Q: What does rev-vdW-DF2 give for adsorbed cyclo-CCH(O)CHCHCH on the (10-15) surface of ruthenium (remark: this method missed its lab check)?
A: The energy of formation from H2O(g), CH4(g) and H2(g) is 4.49 eV.